Calculated properties

## C₈H₁₄CuN₄O₆ in P2₁, #4
r2SCAN+rVV10 results
mean Bader charge (Cu): 1.17 e
mean Bader charge (C): 0.89 e
mean Bader charge (O): -1.26 e
mean Bader charge (N): -1.24 e
mean Bader charge (H): 0.30 e

## CuHgPaTe₃ in P2₁/m, #11
r2SCAN+rVV10 shifted to the HSE06 gap results
refractive index at 589 nm (at 8° from c): 3.55
refractive index at 589 nm (nearly perpendicular to the bc plane): 3.65
refractive index at 589 nm (along b): 3.83

## MgPdPt₃ in P2₁/m, #11
r2SCAN meta-GGA results
states at the Fermi level per eV per atom of its element (Pd 4d): 0.86
states at the Fermi level per eV per atom of its element (Pt 5d): 0.97

## LaZrAsO in P4/nmm
r2SCAN meta-GGA results
nearest neighbours (La–O): 2.42 Å
nearest neighbours (Zr–As): 2.72 Å

## Cu₃RhF₈ in C222, #21
r2SCAN meta-GGA results
magnetisation: 0.15 T
spin polarisation at Fermi level: -100 %

## K₃NpCl₆ in P2₁/c, #14
r2SCAN+U results
sizes of spin moments (with spin-orbit coupling, Np): 3.58 μB
net spin moment (with spin-orbit coupling): 3.88 μB per formula unit

## CuCrW₂O₈ in C2/c, #15
r2SCAN+U results
electrons per atom (filled shells, Cu 3d): 9.6
band centre from the valence band top (filled shells, Cu 3d): -0.82 eV
electrons per atom (filled shells, Cr 3d): 4.0
band centre from the valence band top (filled shells, Cr 3d): -3.98 eV
electrons per atom (filled shells, W 5d): 3.0
band centre from the valence band top (filled shells, W 5d): -6.57 eV

## NiMnSe₂ in P3̄m1, #164
r2SCAN meta-GGA results
gap slope with pressure: -26.2 meV/GPa
calculated gap slope with log volume: 2.13 eV
calculated least direct gap slope with log volume: 1.90 eV
log moment slope with log volume: 0.43
hydrostatic bulk modulus: 81.3 GPa

## TlScP₂Se₇ in C2, #5
HSE06 hybrid DFT results
calculated band gap: 2.26 eV

## C₉H₈MnO₆ in P2₁, #4
r2SCAN+rVV10 results
electrons per atom (filled shells, O 2p): 4.7
band centre from the valence band top (filled shells, O 2p): -5.19 eV

## Sc₂Mn₄Ga₃C₃ in C2/c, #15
r2SCAN meta-GGA results
net moment: 0.13 μB/atom

## LaY₂InN in P4/mmm, #123
r2SCAN meta-GGA results
plasma frequency: 3.02 eV
rms Fermi velocity: 4.51 ×10⁵ m/s
resistivity times mean free path: 24.4 ×10⁻¹⁶ Ω m²
lowest plasma frequency: 2.97 eV
highest plasma frequency: 3.04 eV
resistivity times mean free path along best axis: 23.9 ×10⁻¹⁶ Ω m²